{"compound": "clean RuAl(110) slab", "system": "surface Ru atom (bonded to H, 6 Al and 4 Ru, and to Si of the adsorbate; 0.1 Å above the adsorbate-free surface's top heavy atom; one of 2 alike) beside reacted SiH3(NEt2) (split into C4H11NSi (on Al and Ru) and 2 × H (on Ru)), at a coverage of 1.00/nm²", "method": "RPBE ΔSCF on r2SCAN+rVV10 geometries", "remark": "its lab check passed, but had no case like this; other products may be lower", "core-level Ru 3d5/2 binding-energy shift (relative to the substrate's own line) [eV]": 0.27}